Computed values

When Mo7Si16AsO48 [P1] is calculated with HSE06 hybrid DFT, the volume is 12.0 Å³ per atom.
When EuHgSn2P2 [P-3m1] is calculated with r²SCAN+rVV10, the volume is 25.6 Å³ per atom.